orthorhombic Pbcn HfO<sub>2</sub>, pinned to the (001) surface mesh of the polar phase at -3% biaxial strain, own lowest-energy film orientation
functional: DFT-PBEsol
remark: not checked against measurements
total energy difference with respect to the Pca2_1 ferroelectric film: -5.6 meV per formula unit

La-doped monoclinic Hf<sub>0.5</sub>Zr<sub>0.5</sub>O<sub>2</sub> (P21/c) with La on 6.25% of cation sites and charge-compensating vacancies on 1.56% of O sites, film constrained in plane to the (001) net of the polar phase, biaxially strained by +2%, own lowest-energy orientation, alloy modeled by one Hf<sub>15</sub>Zr<sub>15</sub>La<sub>2</sub>O<sub>63</sub> SQS
functional: r2SCAN+rVV10
remark: not checked against measurements
total energy difference with respect to the Pca2_1 ferroelectric film: -36.2 meV per formula unit

polar orthorhombic ZrO<sub>2</sub> (space group 29) with cation-site Sc at 6.25% and compensating O vacancies on 1.56% of the O sublattice, film constrained in plane to the (111) net of the polar phase, biaxially strained by +1%, own lowest-energy orientation, alloy modeled by one Zr<sub>30</sub>Sc<sub>2</sub>O<sub>63</sub> SQS
functional: DFT (r2SCAN)
remark: not checked against measurements
total energy difference with respect to the Pca2_1 ferroelectric film: 0.0 meV per formula unit

antipolar orthorhombic (Pbca) Hf0.5Zr0.5O2 with Ge on 6.25% of the cation sites, clamped to the polar phase's (111) plane at -1% biaxial strain, in its own lowest orientation, one quasi-random Hf15Zr15Ge2O64 cell
functional: HSE06 on r2SCAN+rVV10 geometries
remark: not checked against measurements
total energy difference with respect to the Pca2_1 ferroelectric film: 11.4 meV per formula unit

monoclinic (P21/c) ZrO2 with Ti on 6.25% of the cation sites, clamped to the polar phase's (001) plane at 0% biaxial strain, in its own lowest orientation, one quasi-random Zr30Ti2O64 cell
functional: DFT (r2SCAN)
remark: not checked against measurements
total energy difference with respect to the Pca2_1 ferroelectric film: -42.8 meV per formula unit

Ca-doped monoclinic ZrO<sub>2</sub> (P21/c) with Ca on 3.12% of cation sites and charge-compensating vacancies on 1.56% of O sites, film constrained in plane to the (111) net of the polar phase, biaxially strained by +2%, own lowest-energy orientation, alloy modeled by one Zr<sub>31</sub>CaO<sub>63</sub> SQS
functional: DFT (r2SCAN)
remark: not checked against measurements
total energy difference with respect to the Pca2_1 ferroelectric film: -10.7 meV per formula unit

polar Pca2₁ orthorhombic ZrO<sub>2</sub>, pinned to the (001) surface mesh of the polar phase at +1% biaxial strain, own lowest-energy film orientation
functional: RPA@r2SCAN on r2SCAN+rVV10 geometries
remark: not checked against measurements
total energy difference with respect to the Pca2_1 ferroelectric film: -6.3 meV per formula unit

polar orthorhombic ZrO<sub>2</sub> (space group 29) with cation-site Sr at 3.12% and compensating O vacancies on 1.56% of the O sublattice, film constrained in plane to the (001) net of the polar phase, biaxially strained by +1%, own lowest-energy orientation, alloy modeled by one Zr<sub>31</sub>SrO<sub>63</sub> SQS
functional: DFT-PBEsol
remark: not checked against measurements
total energy difference with respect to the Pca2_1 ferroelectric film: -5.0 meV per formula unit

polar orthorhombic ZrO<sub>2</sub> (space group 29) with cation-site Mg at 3.12% and compensating O vacancies on 1.56% of the O sublattice, film constrained in plane to the (001) net of the polar phase, biaxially strained by +3%, own lowest-energy orientation, alloy modeled by one Zr<sub>31</sub>MgO<sub>63</sub> SQS
functional: HSE06 on r2SCAN+rVV10 geometries
remark: not checked against measurements
total energy difference with respect to the Pca2_1 ferroelectric film: -23.2 meV per formula unit

calcium-doped Hf<sub>0.5</sub>Zr<sub>0.5</sub>O<sub>2</sub>, antipolar orthorhombic phase (Pbca), 3.12% of cation sites doped, 1.56% of oxygen sites vacant as compensation, film constrained in plane to the (001) net of the polar phase, biaxially strained by 0%, own lowest-energy orientation, alloy modeled by one Zr<sub>16</sub>Hf<sub>15</sub>CaO<sub>63</sub> SQS
functional: DFT-PBEsol
remark: not checked against measurements
total energy difference with respect to the Pca2_1 ferroelectric film: -10.7 meV per formula unit

Ge-alloyed polar Pca2₁ ZrO<sub>2</sub> with Ge on 6.25% of cation sites, film constrained in plane to the (001) net of the polar phase, biaxially strained by -1%, own lowest-energy orientation, alloy modeled by one Zr<sub>30</sub>Ge<sub>2</sub>O<sub>64</sub> SQS
functional: HSE06 on r2SCAN+rVV10 geometries
remark: not checked against measurements
total energy difference with respect to the Pca2_1 ferroelectric film: 0.0 meV per formula unit

Ca-doped tetragonal (P42/nmc) HfO<sub>2</sub> with Ca on 3.12% of cation sites and compensating vacancies on 1.56% of O sites, film constrained in plane to the (001) net of the polar phase, biaxially strained by -1%, own lowest-energy orientation, alloy modeled by one Hf<sub>31</sub>CaO<sub>63</sub> SQS
functional: DFT-PBEsol
remark: the same calculation in r2SCAN+rVV10 missed its lab check
total energy difference with respect to the Pca2_1 ferroelectric film: 56.7 meV per formula unit

Ti-doped antipolar orthorhombic Pbca Hf<sub>0.5</sub>Zr<sub>0.5</sub>O<sub>2</sub> with 6.25% of the cation sites occupied by Ti, film constrained in plane to the (111) net of the polar phase, biaxially strained by -3%, own lowest-energy orientation, alloy modeled by one Hf<sub>15</sub>Zr<sub>15</sub>Ti<sub>2</sub>O<sub>64</sub> SQS
functional: DFT-PBEsol
remark: not checked against measurements
total energy difference with respect to the Pca2_1 ferroelectric film: -24.1 meV per formula unit

aluminum-doped HfO<sub>2</sub>, antipolar orthorhombic phase (Pbca), 6.25% of cation sites doped, 1.56% of oxygen sites vacant as compensation, film constrained in plane to the (111) net of the polar phase, biaxially strained by -1%, own lowest-energy orientation, alloy modeled by one Hf<sub>30</sub>Al<sub>2</sub>O<sub>63</sub> SQS
functional: HSE06 on r2SCAN+rVV10 geometries
remark: not checked against measurements
total energy difference with respect to the Pca2_1 ferroelectric film: 4.8 meV per formula unit

Sr-doped monoclinic HfO<sub>2</sub> (P21/c) with Sr on 3.12% of cation sites and charge-compensating vacancies on 1.56% of O sites, film constrained in plane to the (111) net of the polar phase, biaxially strained by -1%, own lowest-energy orientation, alloy modeled by one Hf<sub>31</sub>SrO<sub>63</sub> SQS
functional: DFT-PBEsol
remark: not checked against measurements; the monoclinic phase is strongly distorted
total energy difference with respect to the Pca2_1 ferroelectric film: 28.7 meV per formula unit

monoclinic (P21/c) Hf0.5Zr0.5O2 with Gd on 6.25% of the cation sites and compensating vacancies on 1.56% of the O sites, clamped to the polar phase's (001) plane at +1% biaxial strain, in its own lowest orientation, one quasi-random Hf15Zr15Gd2O63 cell
functional: DFT (LDA)
remark: not checked against measurements
total energy difference with respect to the Pca2_1 ferroelectric film: -29.2 meV per formula unit

polar orthorhombic Hf<sub>0.5</sub>Zr<sub>0.5</sub>O<sub>2</sub> (space group 29) with cation-site Sc at 6.25% and compensating O vacancies on 1.56% of the O sublattice, film constrained in plane to the (111) net of the polar phase, biaxially strained by +1%, own lowest-energy orientation, alloy modeled by one Hf<sub>15</sub>Zr<sub>15</sub>Sc<sub>2</sub>O<sub>63</sub> SQS
functional: DFT-PBEsol
remark: not checked against measurements
total energy difference with respect to the Pca2_1 ferroelectric film: 0.0 meV per formula unit

Ce-alloyed polar Pca2₁ HfO<sub>2</sub> with Ce on 6.25% of cation sites, film constrained in plane to the (001) net of the polar phase, biaxially strained by -1%, own lowest-energy orientation, alloy modeled by one Hf<sub>30</sub>Ce<sub>2</sub>O<sub>64</sub> SQS
functional: DFT (r2SCAN)
remark: not checked against measurements
total energy difference with respect to the Pca2_1 ferroelectric film: 0.0 meV per formula unit

magnesium-doped HfO<sub>2</sub>, antipolar orthorhombic phase (Pbca), 3.12% of cation sites doped, 1.56% of oxygen sites vacant as compensation, film constrained in plane to the (001) net of the polar phase, biaxially strained by -1%, own lowest-energy orientation, alloy modeled by one Hf<sub>31</sub>MgO<sub>63</sub> SQS
functional: HSE06 on r2SCAN+rVV10 geometries
remark: not checked against measurements
total energy difference with respect to the Pca2_1 ferroelectric film: -18.4 meV per formula unit

tetragonal P42/nmc HfO<sub>2</sub> with Ti substituting 6.25% of the cations, film constrained in plane to the (001) net of the polar phase, biaxially strained by -3%, own lowest-energy orientation, alloy modeled by one Hf<sub>30</sub>Ti<sub>2</sub>O<sub>64</sub> SQS
functional: r2SCAN+rVV10
remark: this method missed its lab check; the tetragonal cell is distorted, and is tetragonal only on average
total energy difference with respect to the Pca2_1 ferroelectric film: 26.3 meV per formula unit

monoclinic (P21/c) HfO2 with Si on 6.25% of the cation sites, clamped to the polar phase's (111) plane at +1% biaxial strain, in its own lowest orientation, one quasi-random Hf30Si2O64 cell
functional: DFT (r2SCAN)
remark: not checked against measurements; the monoclinic phase is strongly distorted
total energy difference with respect to the Pca2_1 ferroelectric film: -4.9 meV per formula unit

gadolinium-doped ZrO<sub>2</sub>, antipolar orthorhombic phase (Pbca), 6.25% of cation sites doped, 1.56% of oxygen sites vacant as compensation, film constrained in plane to the (001) net of the polar phase, biaxially strained by +3%, own lowest-energy orientation, alloy modeled by one Zr<sub>30</sub>Gd<sub>2</sub>O<sub>63</sub> SQS
functional: r2SCAN+rVV10
remark: not checked against measurements
total energy difference with respect to the Pca2_1 ferroelectric film: -23.9 meV per formula unit

Y-doped tetragonal (P42/nmc) Hf<sub>0.5</sub>Zr<sub>0.5</sub>O<sub>2</sub> with Y on 6.25% of cation sites and compensating vacancies on 1.56% of O sites, film constrained in plane to the (001) net of the polar phase, biaxially strained by -1%, own lowest-energy orientation, alloy modeled by one Hf<sub>15</sub>Zr<sub>15</sub>Y<sub>2</sub>O<sub>63</sub> SQS
functional: DFT (LDA)
remark: the same calculation in r2SCAN+rVV10 missed its lab check
total energy difference with respect to the Pca2_1 ferroelectric film: 4.3 meV per formula unit

Ba-doped tetragonal (P42/nmc) HfO<sub>2</sub> with Ba on 3.12% of cation sites and compensating vacancies on 1.56% of O sites, film constrained in plane to the (001) net of the polar phase, biaxially strained by 0%, own lowest-energy orientation, alloy modeled by one Hf<sub>31</sub>BaO<sub>63</sub> SQS
functional: DFT (LDA)
remark: the same calculation in r2SCAN+rVV10 missed its lab check; the tetragonal cell is distorted, and is tetragonal only on average
total energy difference with respect to the Pca2_1 ferroelectric film: 66.1 meV per formula unit

oxygen-deficient m-HfO<sub>2</sub>, S.G. P21/c, 1.56% of the oxygen sublattice vacant without charge compensation, lattice-matched to the (001) plane of the polar phase at +2% biaxial strain, in its own lowest-energy orientation, Hf<sub>32</sub>O<sub>63</sub> supercell
functional: DFT-PBEsol
remark: not checked against measurements
total energy difference with respect to the Pca2_1 ferroelectric film: -86.3 meV per formula unit

tetragonal (P42/nmc) ZrO2 with Ce on 6.25% of the cation sites, clamped to the polar phase's (001) plane at -1% biaxial strain, in its own lowest orientation, one quasi-random Zr30Ce2O64 cell
functional: DFT (LDA)
remark: the same calculation in r2SCAN+rVV10 missed its lab check
total energy difference with respect to the Pca2_1 ferroelectric film: -4.8 meV per formula unit